Computed values

[HSE06 on r²SCAN geometries] amorphous InGaZnO4 (cooled at 3 K/ps), O atom (bonded to 1 In, 1 Ga and 1 Zn at 1.84 to 2.07 Å), defect-free, quenched sample 2 (remark: such values missed their lab check; a learned potential made the glass): quadrupole coupling C_Q of ¹⁷O = 4.48 MHz
[HSE06 on r²SCAN geometries] amorphous In-Ga-Zn oxide (In:Ga:Zn = 3:1:1), O atom (bonded to 2 Ga and 1 Zn at 1.85 to 1.95 Å), defect-free, quenched sample 4 (remark: such values missed their lab check; a learned potential made the glass): quadrupole coupling C_Q of ¹⁷O = 4.40 MHz
[LAK on r²SCAN geometries] In2O3 in the amorphous state, O atom (bonded to 3 In at 2.03 to 2.11 Å), defect-free, melt-quenched sample 4 (remark: such values missed their lab check; a learned potential made the glass): quadrupole coupling C_Q of ¹⁷O = 2.66 MHz
[LAK on r²SCAN geometries] amorphous oxide with a metal composition of In:Ga:Zn = 3:1:2, O atom (bonded to 1 In and 2 Ga; 3.11 Å from the defect) at an O vacancy (charge +2; the missing O was bonded to 1 In, 1 Ga and 2 Zn; nearest metals Zn at 2.3 Å, In at 2.7 Å, Zn at 2.7 Å, Ga at 2.9 Å and Ga at 3.3 Å) (remark: such values missed their lab check; a learned potential made the glass): quadrupole coupling C_Q of ¹⁷O = 4.95 MHz
[r²SCAN with semicore states] amorphous In-Ga-Zn oxide (In:Ga:Zn = 2:1:1), O atom (bonded to 1 In, 1 Ga and 1 Zn at 1.85 to 2.11 Å), defect-free, quenched sample 2 (remark: such values missed their lab check; a learned potential made the glass): quadrupole coupling C_Q of ¹⁷O = 5.21 MHz
[LAK on r²SCAN geometries] amorphous oxide with a metal composition of In:Ga:Zn = 1:3:2, O atom (neighbours Ga at 1.85 Å (which has 4 O), Zn at 1.90 Å (4 O), Ga at 2.09 Å (5 O); 3.48 Å from the defect) at an O vacancy (charge +2; the missing O was bonded to 3 Ga; nearest metals Ga at 1.7 Å, Ga at 1.9 Å, Zn at 3.1 Å, Zn at 3.3 Å and Ga at 3.4 Å) (remark: such values missed their lab check; a learned potential made the glass; includes a lasting rearrangement of the glass): quadrupole coupling C_Q of ¹⁷O = 3.85 MHz, field-gradient asymmetry η = 0.23